DFT results

amorphous SiO2 with 4.1 OH per nm², carrying the product of O-H* + MoCp2H2 → O-MoH(C5H5)2* + H2, H2 adsorbed, in-plane cell area 1.45 nm², pressure of the gas 10 Pa by transition-state theory on r²SCAN+rVV10 (remark: not checked against measurements; one patch of a glass that a learned potential made; the precursor's own reaction is doubtful; the slab has a lower form) → log10 of the equilibrium fractional coverage by the intact molecule, ignoring reactions (250 °C) -7.5
amorphous Si3N4 surface with 4.3 NH2 nm⁻² and 4.3 NH nm⁻², dicarbonyl(cyclopentadienyl)(ethyl)ruthenium adsorbed on a full inhibitor layer of acetylacetone (enol) (bound by Hacac + NH2* → C5H7O2* + NH3; 3.4 per nm²), in-plane cell area 1.16 nm², pressure of the gas 10 Pa by transition-state theory on r²SCAN+rVV10 (remark: not checked against measurements; one patch of a glass that a learned potential made; the slab has a lower form; with estimated vibrations) → log10 of the equilibrium fractional coverage by the intact molecule, ignoring reactions (250 °C) -8.4
amorphous Al2O3 surface with an OH density of 7.2 nm⁻², tricarbonyl(cycloheptatriene)molybdenum adsorbed on a full inhibitor layer of (dimethylamino)trimethylsilane (bound by SiMe3(NMe2) + H* → SiC3H9* + C2H7N; 2.7 per nm²), less one molecule per cell,, in-plane cell area 1.11 nm², pressure of the gas 10 Pa by transition-state theory on optB88-vdW//r²SCAN+rVV10 (remark: not checked against measurements; one patch of a glass that a learned potential made; the slab has a lower form; with estimated vibrations) → log10 of the equilibrium fractional coverage by the intact molecule, ignoring reactions (250 °C) -4.7
pristine Mo(110), MoO2Cl2 adsorbed on a full inhibitor layer of butylphosphonic acid (bound by BuPO3H2 → PC4H10O3* + ½ H2; 5.9 per nm²), in-plane cell area 1.54 nm², pressure of the gas 10 Pa by transition-state theory on optB88-vdW//r²SCAN+rVV10 (remark: not checked against measurements; the adsorbed precursor is ionized, so this holds only at about one per cell; with estimated vibrations) → log10 of the equilibrium fractional coverage by the intact molecule, ignoring reactions (400 °C) -7.4
(2×1)-reconstructed Si0.5Ge0.5(100) with each dimer atom capped by one H, butanethiol adsorbed, in-plane cell area 1.22 nm², pressure of the gas 10 Pa by transition-state theory on optB88-vdW//r²SCAN+rVV10 (remark: not checked against measurements; one random arrangement of the alloy) → log10 of the equilibrium fractional coverage by the intact molecule, ignoring reactions (250 °C) -8.4
pristine W(110), MoO2Cl2 adsorbed on a full inhibitor layer of acetic acid (bound by AcOH → C2H3O2* + ½ H2; 7.4 per nm²), in-plane cell area 1.48 nm², pressure of the gas 10 Pa by transition-state theory on optB88-vdW//r²SCAN+rVV10 (remark: not checked against measurements; the adsorbed precursor is ionized, so this holds only at about one per cell; with estimated vibrations) → log10 of the equilibrium fractional coverage by the intact molecule, ignoring reactions (400 °C) -6.8
amorphous HfO2 surface with an OH density of 6.7 nm⁻², tetrakis(dimethylamido)hafnium adsorbed on a full inhibitor layer of hexanethiol (bound by HexSH + OH* → C6H13S* + H2O; 4.2 per nm²), in-plane cell area 1.19 nm², pressure of the gas 10 Pa by transition-state theory on rev-vdW-DF2//r²SCAN+rVV10 (remark: not checked against measurements; one patch of a glass that a learned potential made; with estimated vibrations) → log10 of the equilibrium fractional coverage by the intact molecule, ignoring reactions (250 °C) -10.0
Cu2O(100) with a bridging OH density of 5.6 nm⁻², as a model of the native oxide on Cu, bis(ethylcyclopentadienyl)ruthenium adsorbed on a full inhibitor layer of butylphosphonic acid (bound by BuPO3H2 + OH* → PC4H10O3* + H2O; 5.6 per nm²), in-plane cell area 1.43 nm², pressure of the gas 10 Pa by transition-state theory on optB88-vdW//r²SCAN+rVV10 (remark: not checked against measurements; crowded by its periodic images; with estimated vibrations) → log10 of the equilibrium fractional coverage by the intact molecule, ignoring reactions (250 °C) -8.5
bare Cu(111), MoO2Cl2 adsorbed on a full inhibitor layer of acetic acid (bound by AcOH → C2H3O2* + ½ H2; 6.7 per nm²), less one molecule per cell,, 1.48 nm² cell, gas at 10 Pa by transition-state theory on optB88-vdW//r²SCAN+rVV10 (remark: not checked against measurements; it binds more strongly between the inhibitors; rates may be too high at low temperature; with estimated vibrations) → log10 of the equilibrium fractional coverage by the intact molecule, ignoring reactions (400 °C) -8.1
pristine Ru(0001), (1-ethyl-1,4-cyclohexadiene)(ethylbenzene)ruthenium adsorbed on a full inhibitor layer of butylphosphonic acid (bound by BuPO3H2 → PC4H10O3* + ½ H2; 5.7 per nm²), less one molecule per cell,, in-plane cell area 1.57 nm², pressure of the gas 10 Pa by transition-state theory on optB88-vdW//r²SCAN+rVV10 (remark: not checked against measurements; the reference layer relaxed to a lower form; with estimated vibrations) → log10 of the equilibrium fractional coverage by the intact molecule, ignoring reactions (250 °C) -6.4
a-WO3 surface (4.1 OH nm⁻²) representing the native oxide of tungsten, HfCl4 adsorbed on a full inhibitor layer of bis(dimethylamino)dimethylsilane (bound by SiMe2(NMe2)2 + 2 H* → SiC4H13N* + C2H7N; 2.0 per nm²), in-plane cell area 1.46 nm², pressure of the gas 10 Pa by transition-state theory on r²SCAN+rVV10 (remark: not checked against measurements; one patch of a glass that a learned potential made; other bonds change too; with estimated vibrations) → log10 of the equilibrium fractional coverage by the intact molecule, ignoring reactions (250 °C) -0.9
hydroxylated m-ZrO2(-111) surface (4.5 bridging OH/nm²), tetrakis(dimethylamido)hafnium adsorbed on a full inhibitor layer of acetic acid (bound by AcOH + OH* → C2H3O2* + H2O; 4.5 per nm²), less one molecule per cell,, in-plane cell area 1.33 nm², pressure of the gas 10 Pa by transition-state theory on optB88-vdW//r²SCAN+rVV10 (remark: not checked against measurements; with estimated vibrations) → log10 of the equilibrium fractional coverage by the intact molecule, ignoring reactions (250 °C) -10.0
bare TiN(100), pentakis(dimethylamido)tantalum adsorbed, 1.16 nm² cell, gas at 10 Pa by transition-state theory on optB88-vdW//r²SCAN+rVV10 (remark: not checked against measurements; crowded by its periodic images) → log10 of the equilibrium fractional coverage by the intact molecule, ignoring reactions (250 °C) -3.6
a-MoO3 surface (4.1 OH nm⁻²) representing the native oxide of molybdenum, bis(ethylcyclopentadienyl)ruthenium adsorbed, in-plane cell area 1.46 nm², pressure of the gas 10 Pa by transition-state theory on HSE06-D3(BJ)//r²SCAN+rVV10 (remark: not checked against measurements; an electron probably moves on adsorption; its electronic state is in doubt; one patch of a glass that a learned potential made; the adsorbed molecule is an ion) → log10 of the equilibrium fractional coverage by the intact molecule, ignoring reactions (250 °C) 0.0
amorphous Ta2O5 with 4.7 OH per nm², HfCl4 adsorbed on a full inhibitor layer of butylphosphonic acid (bound by BuPO3H2 + OH* → PC4H10O3* + H2O; 4.7 per nm²), less one molecule per cell,, 1.27 nm² cell, gas at 10 Pa by transition-state theory on r²SCAN+rVV10 (remark: not checked against measurements; one patch of a glass that a learned potential made; the reference layer relaxed to a lower form; the slab has a lower form; with estimated vibrations) → log10 of the equilibrium fractional coverage by the intact molecule, ignoring reactions (250 °C) 0.0